Calculated properties

Formula & Space group & System & Method & Remark & Result \\
\hline
pre-reaction complex of the gas-phase insertion IrCl₃ + SiCl₂ → Ir(SiCl₃)Cl₂ & - & triplet & PBE0-D3(BJ)//ωB97X-D3(BJ) & not checked against measurements; strong spin-orbit coupling is left out & enthalpy at 298 K relative to the separated reactants -219.8 kJ/mol \\
α-quartz silicon dioxide & P3₂21 & S–Sn complex (S_{O}–Sn_{Si}), net spin 0 μB at charge 0 and 1 μB at charge -1 & HSE06 & - & mass-weighted displacement ΔQ between the charge states (0/-1) 6.37 amu^½ Å; largest displacement of an atom between the charge states (0/-1) 0.77 Å \\
HfSiO4 & I41/amd & N on O's site next to Y on Hf's site, charge 0, spin 1, about Cs symmetry, nucleus: O with 1 Si at 1.63 Å and 2 Hf at 2.13 to 2.29 Å, 2.59 Å from the atom with the most spin, mean of 2 alike & r2SCAN on HSE06 geometries & - & quadrupole coupling eQVzz/h of ¹⁷O -2.26 MHz; net spin on the atom (in its Voronoi cell) 0.074 electrons \\
boron nitride (BN) & F4̄3m & interstitial P (Pᵢ) diffusion, path: the lowest for long-range travel, charge +1 & r2SCAN & a doubtful electronic state; not checked against measurements & migration barrier 3.88 eV \\
initially bare Si(111), with adatoms and rest atoms (2×2), after adsorbing 7.8 HBr per nm² & - & reaction HBr(g) → HBr(surface, split or whole), 1.53 nm² cell & r2SCAN+rVV10 & this method missed its lab check on metals; a rebuilt layer, which a real surface needn't reach & mean reaction energy (from zero up to this coverage) -1.85 eV; mean reaction energy (from 5.9 per nm² up to this coverage) -0.46 eV \\
intermediate of the gas-phase ligand exchange Pt(CH3)3Cp + Zn(C2H5)2 → Pt(C2H5)(CH3)2Cp + Zn(C2H5)(CH3) & - & singlet, with both the old and the new bonds & r2SCAN-D4//ωB97X-D3(BJ) & not checked against measurements & enthalpy at 298 K relative to the separated reactants 63.2 kJ/mol \\
zinc-blende indium(III) phosphide & - & interstitial Ga (Gaᵢ) diffusion, path: the lowest for long-range travel, charge +3 & r2SCAN & - & migration barrier 1.40 eV \\
Zn-doped polar orthorhombic ZrO₂ (Pca2₁) with Zn on 3.12% of cation sites and charge-compensating vacancies on 1.56% of O sites & - & (111) film at -2% biaxial strain, one quasi-random Zr31ZnO63 cell, lowest unconstrained path found for polarization reversal in 32 formula units & r2SCAN+rVV10 & - & volume per cation site (at the transition state) 33.50 Å³; theoretical band gap (at the transition state) 3.9 eV \\
hydroxylated monoclinic HfO2(-111), with 2.3 terminal OH and 2.3 bridging OH per nm², then modified (OH replaced by F: 3.1 per nm²) & - & recoil ejection of F from the surface, kick along the outward normal to the F atom, which has 2 F-Hf bonds to the surface and lies 1.11 Å below the highest atom, 1.31 nm² cell at 0 K & r2SCAN molecular dynamics & not checked against measurements; the fragment may still share charge with the slab where its flight was stopped & threshold recoil energy 8.27 eV; ratio of the threshold recoil energy to the frozen-atom removal energy 1.11 \\
hexagonal La2O3 & P-3m1 & Y on La's site next to Zr on La's site, charge -1, atom: Y with 6 O at 2.21 to 2.45 Å, part of the defect & HSE06 ΔSCF on r2SCAN geometries & such values missed their lab check, which had only other elements & core-level Y 3d binding-energy shift (relative to Y on La's site at charge 0) -0.52 eV \\
germanium-doped TiO₂ in the anatase (I41/amd) structure (Ge on 3.12% of Ti sites, 9.1×10²⁰ Ge atoms per cm³) & - & periodic array of neutral dopants, at the undoped r2SCAN lattice, no spin-orbit coupling & LAK on r2SCAN geometries & not checked against measurements & number of free carriers per dopant in the host's bands 0.00 \\
RuCp2 adsorbed on zinc-blende ZnS(110), with one H2S for each top Zn, a third of them split into SH and H & - & coverage 0.82 per nm², intact & r2SCAN+rVV10 & the surface is metastable, as it has a lower form & deformation energy of the surface 0.03 eV; deformation energy of the adsorbate 0.03 eV; interaction energy of the deformed adsorbate and surface -0.78 eV; nonlocal dispersion term of the adsorption energy -0.42 eV \\
In-Ga-O in the amorphous phase (In:Ga at. ratio 1:2) & - & In atom (bonded to 5 O and 1 H; to 6 O without the defect; 1.94 Å from the defect) at an O vacancy holding one H (charge +1; as H on metal; the missing O was bonded to 1 In and 2 Ga; nearest metals Ga at 1.7 Å, In at 2.0 Å, Ga at 2.6 Å, Ga at 3.3 Å and In at 3.4 Å) & r2SCAN & such values missed their lab check, which had only other elements; a learned potential made the glass & quadrupole coupling C_Q of ¹¹⁵In -304 MHz; field-gradient asymmetry η 0.30 \\
hydroxylated anatase TiO₂(001) slab with 4.7 terminally bound OH per nm² of surface & - & surface O atom (bonded to H and 2 Ti; 1.2 Å below the adsorbate-free surface's top heavy atom) beside reacted NF3 (split into NO (with O from the slab, with no bond to the surface) and 3 × F (on Ti)), coverage 0.78 per nm² & r2SCAN+rVV10 & the real surface's full reconstruction is left out; other products may be lower & bond length O-H 0.97 Å; shortest bond length O-Ti 1.90 Å; longest bond length O-Ti 2.08 Å \\
bare Pt(111) & - & surface Pt atom (bonded to 9 Pt, and to C of the adsorbate; 0.1 Å above the adsorbate-free surface's top heavy atom; one of 2 alike) beside the adsorbed product of the step CoCp(CO)2 → Co(C5H5)(CO)* + CO*, coverage 0.94 per nm² & r2SCAN on r2SCAN+rVV10 geometries & not fully relaxed in its magnetic state; the product may have lower forms & Bader charge of Pt (ground state) 0.04 e; Bader charge of Pt (with the core hole, counting its charge) 0.09 e; range of the initial-state Pt 4f7/2 shifts over the like atoms (highest less lowest) 0.26 eV \\
In₂O₃ (amorphous) & - & O atom (bonded to 4 In; 3.42 Å from the defect) at an O vacancy (charge +2; the missing O was bonded to 3 In; nearest metals In at 2.0 Å, In at 2.1 Å, In at 2.2 Å, In at 3.4 Å and In at 3.6 Å) & LAK on r2SCAN geometries & such values missed their lab check; a learned potential made the glass & quadrupole coupling C_Q of ¹⁷O -1.15 MHz \\
alpha-Al2O3 & R-3c & N on O's site next to interstitial Cu, charge +1, spin 1/2, about C1 symmetry, nucleus: O with 4 Al at 1.89 to 2.06 Å and 1 Cu at 2.03 Å, 2.03 Å from the atom with the most spin & HSE06 & - & isotropic ¹⁷O hyperfine coupling a -20.7 MHz; axial ¹⁷O hyperfine coupling b (A∥ = a + 2b) -7.63 MHz; quadrupole coupling eQVzz/h of ¹⁷O 1.82 MHz; field-gradient asymmetry η 0.31; net spin on the atom (in its Voronoi cell) 0.037 electrons; net s spin on the atom (in its PAW sphere) 0.003 electrons \\
In-Zn-O in the amorphous phase (In:Zn at. ratio 1:2) & - & O atom (of those within 4 Å) whose 1s level changes most at an O vacancy (charge +2) & r2SCAN with a full core hole & such values missed their lab check; a learned potential made the glass; some sites aren't minima in HSE06; some sites include a lasting rearrangement of the glass & centroid of the O K-edge absorption (over 528 to 548 eV, with 1 eV broadening, calibrated to ZnO's measured peak, mean over the 3 sites where it's bonded to 2 In and 1 Zn) 538.42 eV; centroid of the O K-edge absorption (over 528 to 548 eV, with 1 eV broadening, calibrated to ZnO's measured peak, mean over the 8 sites where it's bonded to 2 In and 2 Zn) 538.30 eV; centroid of the O K-edge absorption (over 528 to 548 eV, with 1 eV broadening, calibrated to ZnO's measured peak, mean over the 10 sites where it's bonded to 1 In and 3 Zn) 538.41 eV; centroid of the O K-edge absorption (over 528 to 548 eV, with 1 eV broadening, calibrated to ZnO's measured peak, mean over the 5 sites where it's bonded to 4 Zn) 538.49 eV; shift of the onset of the O K-edge absorption (relative to the same atom without the defect, mean over 31 sites) -0.19 eV; shift of the onset of the O K-edge absorption (relative to the same atom without the defect, lowest of 31 sites) -1.05 eV \\
Al3Hf & I4/mmm & free-standing 0.47 nm diameter [100] nanowire, D022 structure, 4 atoms per repeat, as Al3Hf & PBEsol on rescaled r2SCAN geometries & functionals differ widely on its moments & largest atomic magnetic moment 0.12 μB; lowest atomic magnetic moment (negative if opposed to the largest) 0.01 μB; net sum of the atomic magnetic moments (per 4-atom cell) 0.19 μB \\
carbon (C) & Fd3̄m & Be–O complex (Be_{C}–O_{C}), net spin 1 μB at charge +1 and 0 μB at charge 0 & HSE06 & such values missed their lab check & emission width at 0 K (electron capture at charge +1) 0.48 eV \\
tungsten silicide (WSi₂) & I4/mmm & interstitial Ga (Gaᵢ) diffusion & RPBE on r2SCAN geometries & not checked against measurements; a lower, disordered structure isn't counted & migration barrier (within the (001) plane) 0.51 eV; migration barrier (in all three dimensions) 2.80 eV \\
AlN (P63mc) with S on 2.78% of the N sites (1.3×10²¹ cm⁻³) & - & periodic array of neutral dopants, at the undoped r2SCAN lattice, site symmetry m, no spin-orbit coupling & HSE06 on r2SCAN geometries & not checked against measurements & share of the conduction band edge on S 1.2 %; spin splitting of the conduction band edge (minority minus majority) -0.131 eV \\
the gas-phase oxidative addition Rh(EtCp)(CO) + CH3CH2I → Rh(C2H5)(EtCp)I(CO) & - & - & r2SCAN-D4//ωB97X-D3(BJ) & the same calculation in ωB97M-V missed its lab check on transition metals' reaction enthalpies & reaction enthalpy at 298 K -214.5 kJ/mol \\
the gas-phase protolysis WF6 + CH3SH → W(CH3S)F5 + HF & - & - & PBE0-D3(BJ)//ωB97X-D3(BJ) & the same calculation in ωB97M-V missed its lab check on activation energies & activation enthalpy at 298 K (from separated reactants, singlet path) 81.9 kJ/mol \\
zinc-blende gallium(III) antimonide & - & substitutional Se on the Sb site (Se_{Sb}), with the pure elements as reservoirs & r2SCAN+rVV10 with HSE06 band edges & an unsure finite-size correction; not checked against measurements & formation energy with Fermi level in mid gap -0.11 eV; most stable charge with Fermi level in mid gap 1 e \\
defect complex V_O + 2 H near the heterointerface of an amorphous ZrO₂ film on amorphous SiO₂ & - & 0.3 Å into the amorphous ZrO2 from interface 1 & r2SCAN & one site in one model; a metastable level in HSE06; the passivant doesn't stay bonded at the defect; the defect moves or rebonds away from this site; a nearby site is lower; a lower state of another sort isn't counted; an unsure charge correction; the same calculation in HSE06 missed its lab check & transition level above valence band of amorphous ZrO2 (+4/+3) 2.99 eV \\
In-Ga-O in the amorphous phase (In:Ga at. ratio 1:1) & - & 36 Ga atoms, defect-free, quenched sample 5 & HSE06 on r2SCAN geometries & such values missed their lab check; a learned potential made the glass & mean size of the quadrupole coupling C_Q of ⁷¹Ga (over all) 16.8 MHz; mean size of the quadrupole coupling C_Q of ⁷¹Ga (over the 23 bonded to 4 O) 18.1 MHz; mean size of the quadrupole coupling C_Q of ⁷¹Ga (over the 11 bonded to 5 O) 15.1 MHz \\
fluorinated monoclinic ZrO₂(001), with 7.5 bridging F per nm², after replacing 2.8 O per nm² by 2 F each & - & 1.07 nm² cell & r2SCAN+rVV10 & a rebuilt layer, which a real surface needn't reach; from a provisional projection & mean F-Zr ICOHP (added F bonded to 1 Zr) -6.95 eV; mean F-Zr bond order ICOBI (added F bonded to 1 Zr) 0.90 \\
perovskite SrZrO3 with 2 Ga for Zr and 1 O vacancy in 8 formula units & - & lowest arrangement found, stress-free, space group Amm2 & DD-PBE0 on r2SCAN+rVV10 geometries & not checked against measurements & theoretical band gap 5.2 eV \\
OH-terminated MgO(111) (initial bridging hydroxyl density 13.1 nm⁻²) with 13.1 OH/nm² exchanged for F & - & reaction OH(surface) + HF(g) → F(surface) + H2O(g), 0.92 nm² cell & HSE06//r2SCAN+rVV10 & not checked against measurements & mean reaction energy (from zero up to this coverage) -0.70 eV; mean reaction energy (from 9.8 per nm² up to this coverage) -0.45 eV \\
cassiterite (stannic oxide) & - & substitutional Cu on the Sn site (Cu_{Sn}), net spin 2 μB at charge -1 and 1 μB at charge -2 & r2SCAN & one charge would lose its carrier to a band; such barriers missed their lab check, and real ones can be far lower & classical capture barrier from the configuration-coordinate curves (electron capture at charge -1) 0.42 eV; classical capture barrier from the configuration-coordinate curves (hole capture at charge -2) 0.82 eV \\
a shorted capacitor of polar (Pca21) ZrO2 (001) between W(110) electrodes & - & 10 cation planes thick, bcc W strained to fit the film, abrupt single-domain model, polarization counted from cubic fluorite & r2SCAN+rVV10 & the same calculation in HSE06 missed its lab check & electron barrier (interface that the polarization points away from) 1.61 eV; electron barrier (interface that the polarization points toward) 1.91 eV; hole barrier (interface that the polarization points away from) 2.79 eV; hole barrier (interface that the polarization points toward) 2.50 eV \\